DFT results

Calculations on tetragonal AuCuNiPd (I$\bar{4}$m2) with r²SCAN yield a bandgap calculated with spin–orbit coupling (SOC) of 0.00 eV.
With r²SCAN, we obtain for tetragonal Al$_{2}$Ga$_{2}$La (P4/nmm) a PDOS(E$_{F}$) of lanthanum 5d orbitals per eV per atom of La of 0.68, a PDOS(E$_{F}$) of lanthanum 4f orbitals per eV per atom of La of 0.15, a PDOS(E$_{F}$) of gallium 4s orbitals per eV per atom of Ga of 0.084, a PDOS(E$_{F}$) of gallium 4p orbitals per eV per atom of Ga of 0.14 and a PDOS(E$_{F}$) of aluminum 3p orbitals per eV per atom of Al of 0.16.
Calculations on tetragonal La$_{2}$Pd$_{5}$Zn$_{2}$ (P4/mmm) with r²SCAN yield a plasma frequency ω$_{p}$ of 4.34 eV, an rms Fermi velocity ⟨v_F²⟩^(1/2) of 5.56 ×10⁵ m/s, a product of electrical resistivity ρ and carrier mean free path λ of 15.9 ×10⁻¹⁶ Ω m², a minimum plasma frequency of 4.33 eV, a largest principal value of ω$_{p}$ of 4.35 eV and a ρλ product along the best axis of 15.5 ×10⁻¹⁶ Ω m².
With r2SCAN+rVV10, we obtain for C15H10ClFO3S (P-1) a ⟨q$_{Bader}$⟩(C) of 0.08 e, a ⟨q$_{Bader}$⟩(H) of 0.09 e, a ⟨q$_{Bader}$⟩(O) of -1.30 e, a ⟨q$_{Bader}$⟩(S) of 2.70 e, a ⟨q$_{Bader}$⟩(Cl) of -0.25 e and a ⟨q$_{Bader}$⟩(F) of -0.69 e.
With r2SCAN+rVV10, we obtain for rhombohedral Ba$_{2}$ISb (R$\bar{3}$m) a modulus of rigidity of 13.6 GPa, a Young's modulus (Y) of 34.2 GPa, a negative ratio of transverse to axial strain of 0.26, a volumetric mass density of 4.81 g/cm^3, a B of 23.3 GPa and a universal anisotropy factor A$_{U}$ of 1.1.
With r²SCAN, we obtain for rhombohedral CoPd (R$\bar{3}$m) a principal component of the electric field gradient at the cobalt site of 1.01 ×10²¹ V/m², a Co quadrupolar asymmetry parameter η$_{Q}$ of 0.00, a Co quadrupolar coupling magnitude of 10.3 MHz, a highest ν$_{NQR}$(Co) of 2.21 MHz, a principal component of the electric field gradient at the palladium site of 4.31 ×10²¹ V/m² and a Pd quadrupolar asymmetry parameter η$_{Q}$ of 0.00.
Calculations on monoclinic LaNi$_{4}$Y$_{2}$Zn$_{2}$ (C2/m) with r²SCAN yield a volume of 18 Å3/atom.
With r²SCAN, we obtain for orthorhombic In$_{2}$O$_{3}$ (Pbca) a conduction-band density-of-states effective mass of 0.19 m_0, an effective density of states at the conduction band edge at room temperature of 2e+18 per cm³, an E$_{CB2}$ − E$_{CB1}$ of 1.31 eV, a valence-band hole effective mass of 6.6 m_0, a m*$_{DOS}$,h of 21 m_0 and a 300 K effective density of valence-band states N$_{V}$ of 2.5e+21 per cm³.
Calculations on tetragonal Sc$_{2}$Zn$_{2}$Zr (P4/mbm) with r²SCAN yield a Zr quadrupolar coupling magnitude of 34.8 MHz, a highest ν$_{NQR}$(Zr) of 10.4 MHz, a principal component of the electric field gradient at the zinc site of 6.73 ×10²¹ V/m², a Zn quadrupolar asymmetry parameter η$_{Q}$ of 0.11, a Zn quadrupolar coupling magnitude of 19.9 MHz and a highest ν$_{NQR}$(Zn) of 5.94 MHz.
Calculations on orthorhombic In$_{6}$LaSr$_{5}$ (Cmmm) with r²SCAN yield a mean Sr Bader volume of 21.7 Å3, a mean La Bader volume of 27.5 Å3 and a mean In Bader volume of 43.2 Å3.
Calculations on tetragonal Nb$_{2}$Ru$_{3}$Sc (P4/mmm) with r²SCAN yield an absorption cross section per unit volume of a small sphere in water from 400 to 700 nm of 7.8 μm²/μm³ and an absorption cross section per unit volume of a small sphere in water from 700 to 1350 nm of 4.1 μm²/μm³.
With r2SCAN+rVV10 shifted to the HSE06 gap, we obtain for triclinic C$_{18}$H$_{18}$N$_{8}$Pd (P$\bar{1}$) a RI (long-wavelength limit) of 1.90, an ε$_{∞}$ of 3.61, a refractive index n (λ = 589 nm) of 1.98, a long-wavelength Δn of 0.552, a Δn at 589 nm of 0.662 and a ν$_{d}$ of 13.